Within optB86b-vdW+U, GdSnS (space group P4/nmm) is found to have an electronic density of states near the Fermi level (within about 0.2 eV) of 0.419 states/eV per atom, a spin polarization ratio near the Fermi energy of -10.50 % and a largest on-site spin moment of 6.886 Bohr magnetons.
Within HSE06+D3(BJ), ZrTeSe2S2 (space group P-1) is found to have a computed band gap of 1.14 eV.
Within HSE06, BaPdIn2 (space group Cmcm) is found to have a volume per atom of 28.4 Å^3/atom.
Within GLLB-SC, ZnTiN2 (space group I-42d) is found to have an electron band mass of 0.83 m0.